{"compound": "gas-phase dissociative ionization e⁻ + GeMe(OMe)2 → GeMe(OMe) + OCH3⁺ (rearranged) + 2 e⁻", "method": "CCSD(T)//ωB97X-D3(BJ)", "remark": "not checked against measurements", "thermochemical reaction threshold ΔE(0 K) [eV]": 9.34}
{"compound": "gas-phase dissociative electron attachment e⁻ + Zr(NCO)(NMe2)3 → Zr(NMe2)3 + NCO⁻", "method": "ωB97M-V//ωB97X-D3(BJ)", "remark": "not checked against measurements", "thermochemical reaction threshold ΔE(0 K) [eV]": 1.98}
{"compound": "gas-phase ion-pair formation e⁻ + Ti(NMe2)3(O2CH) → Ti(NMe2)3⁺ + O2CH⁻ + e⁻", "method": "PBE0-D3(BJ)//ωB97X-D3(BJ)", "remark": "not checked against measurements", "thermochemical reaction threshold ΔE(0 K) [eV]": 7.06}
{"compound": "gas-phase ion-pair formation e⁻ + TaCl3(NMe2) → TaCl3⁻ + NMe2⁺ (rearranged) + e⁻", "method": "ωB97M-V//ωB97X-D3(BJ)", "remark": "not checked against measurements; a ground state's spin is unsure", "thermochemical reaction threshold ΔE(0 K) [eV]": 8.18}
{"compound": "the gas-phase dissociative electron attachment e⁻ + SiCl2(NMe2)2 → SiCl(NMe2)2⁻ + Cl", "method": "CCSD(T)//ωB97X-D3(BJ)", "remark": "not checked against measurements", "thermochemical reaction threshold ΔE(0 K) [eV]": 3.27}
{"compound": "gas-phase dissociative electron attachment e⁻ + AlCl2(StBu) → AlCl2⁻ + StBu", "method": "CCSD(T)//ωB97X-D3(BJ)", "remark": "not checked against measurements", "thermochemical reaction threshold ΔE(0 K) [eV]": 1.53}
{"compound": "gas-phase dissociative electron attachment e⁻ + NbCl4(OtBu) → NbCl3(OtBu) + Cl⁻", "method": "B2GP-PLYP-D3(BJ)//ωB97X-D3(BJ)", "remark": "not checked against measurements", "thermochemical reaction threshold ΔE(0 K) [eV]": -0.18}
{"compound": "the gas-phase dissociative ionization e⁻ + GeCl2(NHMe2) → GeCl(NHMe2)⁺ + Cl + 2 e⁻", "method": "CCSD(T)//ωB97X-D3(BJ)", "remark": "not checked against measurements", "thermochemical reaction threshold ΔE(0 K) [eV]": 10.21}